When Cs2Rb2AuIBr2 in Cmmm is calculated with optB88-vdW (remark: doubtful: it includes the strain energy of another functional's geometry), the energy of mixing from Cs2Rb2AuBr3 and Cs2Rb2AuI3 in the Cmmm structure is 10.09 meV/atom.